First-principles data

B2 TlLa
functional: PBEsol
bulk modulus: 54 GPa

hcp Mg
functional: MEAM (force field)
lowest optical phonon at the zone centre (negative if imaginary): 139.1 cm⁻¹

cubic Rb3Sb
functional: PBEsol+D3(BJ)
theoretical band gap: 0.81 eV
experiment: band gap = 1.0 eV (cubic, Li3Bi type, p-type)

Sn2CaSb2 (space group P-3m1, no. 164)
functional: PET-OMat-S (machine-learned potential)
volume: 32.1 Å³ per atom

Be (space group P63/mmc), -2.4% uniaxial strain along [0001]
functional: optB88-vdW
resistivity times mean free path, ρλ (along c): 22.00 10⁻¹⁶ Ω m²
uniaxial stress, positive in tension: -8.584 GPa

β-brass (ZnCu), biaxial ε∥ = +1%, (111) plane
functional: r²SCAN
remark: without LO-TO splitting
top optical phonon: 212 cm⁻¹

Li3As (space group P63/mmc)
functional: PBEsol
bulk modulus: 37 GPa

NaSbF6 (space group Fm-3m, no. 225)
functional: r²SCAN
theoretical band gap: 6.11 eV

AgSb (space group P-6m2)
functional: r²SCAN
volume: 23.1 Å³ per atom

Bi4Ni4ScY3 (space group P-43m, no. 215)
functional: PET-OMAD-S (machine-learned potential)
transverse speed of sound in a polycrystal: 2.425 km/s
elastic Debye temperature: 289.2 K

LiPt7 (space group Fm-3m, no. 225), using the Pt7Cu cell parameters
functional: LDA
density of states within about 0.2 eV of the Fermi level: 1.069 states/eV per atom

B2NAs (space group P-4m2)
functional: HSE06
theoretical smallest direct gap: 0.766 eV